DFT results

We ran harmonic transition-state theory on rev-vdW-DF2 on the elementary step BHOC(CF3)(CHC(CF3)(O))* → BOC(CF3)(CHC(CF3)(O))* + H* over the Ru(0001) slab (remark: this method missed its lab check on barriers) and found that its log10 of the forward rate constant in s⁻¹ (200 °C) is 11.7, its log10 of the forward rate constant in s⁻¹ (300 °C) is 12.0, its log10 of the forward rate constant in s⁻¹ (400 °C) is 12.2 and its log10 of the backward rate constant in s⁻¹ (300 °C, per site at unit coverages) is 11.5. When N(CH<sub>3</sub>)<sub>2</sub>* + N<sub>2</sub>H<sub>4</sub>* → HN(CH<sub>3</sub>)<sub>2</sub>* + NH<sub>2</sub>NH* on Mo(321) is calculated with harmonic transition-state theory on rev-vdW-DF2 (remark: this method missed its lab check on barriers; a much lower path may exist), the log10 of the forward rate constant in s⁻¹ (200 °C, per site at unit coverages) is 1.6, the log10 of the forward rate constant in s⁻¹ (300 °C, per site at unit coverages) is 3.4, the log10 of the forward rate constant in s⁻¹ (400 °C, per site at unit coverages) is 4.8 and the log10 of the backward rate constant in s⁻¹ (300 °C, per site at unit coverages) is 4.3. We ran harmonic transition-state theory on rev-vdW-DF2 on cyclo[CCCHCHCH](ads) → CCHCHCHC(ads) on Rh(211) (remark: this method missed its lab check on barriers) and found that its log10 of the forward rate constant in s⁻¹ (200 °C) is 9.0, its log10 of the forward rate constant in s⁻¹ (300 °C) is 9.8, its log10 of the forward rate constant in s⁻¹ (400 °C) is 10.3 and its log10 of the backward rate constant in s⁻¹ (300 °C) is 0.9. We ran harmonic transition-state theory on RPBE//rev-vdW-DF2 on scission of surface-bound CNC(CH3)NCO into surface-bound CH3C(N)NC and CO on Ir(111) and found that its log10 of the forward rate constant in s⁻¹ (200 °C) is 7.9, its log10 of the forward rate constant in s⁻¹ (300 °C) is 9.0, its log10 of the forward rate constant in s⁻¹ (400 °C) is 9.8 and its log10 of the backward rate constant in s⁻¹ (300 °C, per site at unit coverages) is 4.7. When SiHCl3(a) → SiCl3(a) + H(a) on Si-terminated t-MoSi2(112) predosed to a coverage of 16.9 F atoms/nm² (cell cross-section 1.24 nm^2) is calculated with harmonic transition-state theory on RPBE//rev-vdW-DF2 (remark: the surface itself rearranges; the layer rearranges into a higher form than its reference, and a lower one may exist; may include a further rebuilding of the surface; further bonds break past the saddle; the reactant is unbound in this method, so this means little), the log10 of the forward rate constant in s⁻¹ (200 °C) is -31.8, the log10 of the forward rate constant in s⁻¹ (300 °C) is -24.1 and the log10 of the forward rate constant in s⁻¹ (400 °C) is -18.7. When the surface reaction Al(CH3)3I(ads) + TiI3(ads) → Al(CH3)2I(ads) + Ti(CH3)I3(ads) on Al-terminated Al3Ti(110) is calculated with harmonic transition-state theory on optB88-vdW//rev-vdW-DF2 (remark: the same calculation in rev-vdW-DF2 missed its lab check on barriers; only an estimate, as no saddle converged), the log10 of the forward rate constant in s⁻¹ (200 °C, per site at unit coverages) is 7.4, the log10 of the forward rate constant in s⁻¹ (300 °C, per site at unit coverages) is 8.3 and the log10 of the forward rate constant in s⁻¹ (400 °C, per site at unit coverages) is 8.9. When Ti(CH3)2* → Ti(CH3)* + CH3* on the Si-terminated C49-TiSi2(021) surface (a < c < b) is calculated with harmonic transition-state theory on RPBE//rev-vdW-DF2 (remark: a bond is so stretched that an adsorbate may be little more than its pieces; the path may not begin at the reactant's pose; DFT didn't follow the whole path), the log10 of the forward rate constant in s⁻¹ (200 °C) is 11.5, the log10 of the forward rate constant in s⁻¹ (300 °C) is 11.8 and the log10 of the forward rate constant in s⁻¹ (400 °C) is 12.0.